Simulation summary

At the AMSET without the carriers' screening of phonons (r2SCAN's bands fitted to HSE06's, with spin-orbit coupling) level, Na2SnS3 (Cmc21) shows a share of polar phonons in the pure crystal's scattering of electrons at 600 K of 93 %, a ratio of the best axis's peak power factor with electrons at 600 K by AMSET to the worst axis's at that doping of 2.0, a peak power factor with electrons at 600 K by AMSET along the best axis of 2.1 μW/(cm K²), a conductivity with 10¹⁹ electrons per cm³ at 600 K by AMSET of 15 S/cm and a mobility with 10¹⁹ electrons per cm³ at 600 K by AMSET of 9 cm²/(V s). At the AMSET without the carriers' screening of phonons (r2SCAN's bands fitted to HSE06's, with spin-orbit coupling) level, CsKB₂H₈ (R-3m) shows a share of polar phonons in the pure crystal's scattering of electrons at 600 K of 99 %, a ratio of the best axis's peak power factor with electrons at 600 K by AMSET to the worst axis's at that doping of 1.2, a peak power factor with electrons at 600 K by AMSET along the best axis of 3.9 μW/(cm K²), a conductivity with 10¹⁹ electrons per cm³ at 600 K by AMSET of 5 S/cm and a mobility with 10¹⁹ electrons per cm³ at 600 K by AMSET of 3 cm²/(V s). According to AMSET without the carriers' screening of phonons (r2SCAN's bands fitted to HSE06's, with spin-orbit coupling), chalcopyrite lithium aluminum telluride has a share of polar phonons in the pure crystal's scattering of electrons at 600 K of 95 %, a ratio of the best axis's peak power factor with electrons at 600 K by AMSET to the worst axis's at that doping of 1.2, a peak power factor with electrons at 600 K by AMSET along the best axis of 16.8 μW/(cm K²), a conductivity with 10¹⁹ electrons per cm³ at 600 K by AMSET of 37 S/cm and a mobility with 10¹⁹ electrons per cm³ at 600 K by AMSET of 23 cm²/(V s). At the AMSET without the carriers' screening of phonons (r2SCAN's bands fitted to HSE06's, with spin-orbit coupling) level, ZrNa₂S₃ (C2/m) shows a share of polar phonons in the pure crystal's scattering of electrons at 600 K of 98 %, a ratio of the best axis's peak power factor with electrons at 600 K by AMSET to the worst axis's at that doping of 1.2, a peak power factor with electrons at 600 K by AMSET along the best axis of 4.7 μW/(cm K²), a conductivity with 10¹⁹ electrons per cm³ at 600 K by AMSET of 7 S/cm and a mobility with 10¹⁹ electrons per cm³ at 600 K by AMSET of 4 cm²/(V s). At the AMSET without the carriers' screening of phonons (r2SCAN's bands fitted to HSE06's, with spin-orbit coupling) level, InY₃S₆ (R3) shows a share of polar phonons in the pure crystal's scattering of electrons at 600 K of 99 %, a ratio of the best axis's peak power factor with electrons at 600 K by AMSET to the worst axis's at that doping of 2.3, a peak power factor with electrons at 600 K by AMSET along the best axis of 6.9 μW/(cm K²), a conductivity with 10¹⁹ electrons per cm³ at 600 K by AMSET of 5 S/cm and a mobility with 10¹⁹ electrons per cm³ at 600 K by AMSET of 3 cm²/(V s). According to AMSET without the carriers' screening of phonons (r2SCAN's bands fitted to HSE06's, with spin-orbit coupling), CdHg₂MgS₄ (I-42m) has a share of polar phonons in the pure crystal's scattering of electrons at 600 K of 96 %, a ratio of the best axis's peak power factor with electrons at 600 K by AMSET to the worst axis's at that doping of 1.1, a peak power factor with electrons at 600 K by AMSET along the best axis of 2.6 μW/(cm K²), a conductivity with 10¹⁹ electrons per cm³ at 600 K by AMSET of 78 S/cm and a mobility with 10¹⁹ electrons per cm³ at 600 K by AMSET of 49 cm²/(V s). According to AMSET without the carriers' screening of phonons (r2SCAN's bands fitted to HSE06's, with spin-orbit coupling), ScCuBaTe₃ (Cmcm) has a share of polar phonons in the pure crystal's scattering of electrons at 600 K of 99 %, a ratio of the best axis's peak power factor with electrons at 600 K by AMSET to the worst axis's at that doping of 5.4, a peak power factor with electrons at 600 K by AMSET along the best axis of 11.1 μW/(cm K²), a conductivity with 10¹⁹ electrons per cm³ at 600 K by AMSET of 27 S/cm and a mobility with 10¹⁹ electrons per cm³ at 600 K by AMSET of 17 cm²/(V s). According to AMSET without the carriers' screening of phonons (r2SCAN's bands fitted to HSE06's, with spin-orbit coupling), BiNaTe₂ (R-3m) has a share of polar phonons in the pure crystal's scattering of electrons at 600 K of 96 %, a ratio of the best axis's peak power factor with electrons at 600 K by AMSET to the worst axis's at that doping of 85.0, a peak power factor with electrons at 600 K by AMSET along the best axis of 6.6 μW/(cm K²), a conductivity with 10¹⁹ electrons per cm³ at 600 K by AMSET of 57 S/cm and a mobility with 10¹⁹ electrons per cm³ at 600 K by AMSET of 35 cm²/(V s). At the AMSET without the carriers' screening of phonons (r2SCAN's bands fitted to HSE06's, with spin-orbit coupling) level, SnCdLi₂S₄ (Pmn2₁) shows a share of polar phonons in the pure crystal's scattering of electrons at 600 K of 95 %, a ratio of the best axis's peak power factor with electrons at 600 K by AMSET to the worst axis's at that doping of 1.6, a peak power factor with electrons at 600 K by AMSET along the best axis of 3.4 μW/(cm K²), a conductivity with 10¹⁹ electrons per cm³ at 600 K by AMSET of 42 S/cm and a mobility with 10¹⁹ electrons per cm³ at 600 K by AMSET of 26 cm²/(V s). At the AMSET without the carriers' screening of phonons (r2SCAN's bands fitted to HSE06's, with spin-orbit coupling) level, GaAgSeS (Cc) shows a share of polar phonons in the pure crystal's scattering of electrons at 600 K of 94 %, a ratio of the best axis's peak power factor with electrons at 600 K by AMSET to the worst axis's at that doping of 1.1, a peak power factor with electrons at 600 K by AMSET along the best axis of 4.8 μW/(cm K²), a conductivity with 10¹⁹ electrons per cm³ at 600 K by AMSET of 157 S/cm and a mobility with 10¹⁹ electrons per cm³ at 600 K by AMSET of 98 cm²/(V s). At the AMSET without the carriers' screening of phonons (r2SCAN's bands fitted to HSE06's, with spin-orbit coupling) level, kesterite Cu2ZnGeS4 (I-4) shows a share of polar phonons in the pure crystal's scattering of electrons at 600 K of 90 %, a ratio of the best axis's peak power factor with electrons at 600 K by AMSET to the worst axis's at that doping of 1.8, a peak power factor with electrons at 600 K by AMSET along the best axis of 12.3 μW/(cm K²), a conductivity with 10¹⁹ electrons per cm³ at 600 K by AMSET of 116 S/cm and a mobility with 10¹⁹ electrons per cm³ at 600 K by AMSET of 72 cm²/(V s). According to AMSET without the carriers' screening of phonons (r2SCAN's bands fitted to HSE06's, with spin-orbit coupling), VZn₂BiO₆ (P-1) has a share of polar phonons in the pure crystal's scattering of electrons at 600 K of 99 %, a ratio of the best axis's peak power factor with electrons at 600 K by AMSET to the worst axis's at that doping of 4.2, a peak power factor with electrons at 600 K by AMSET along the best axis of 3.3 μW/(cm K²), a conductivity with 10¹⁹ electrons per cm³ at 600 K by AMSET of 1 S/cm and a mobility with 10¹⁹ electrons per cm³ at 600 K by AMSET of 0.0 cm²/(V s).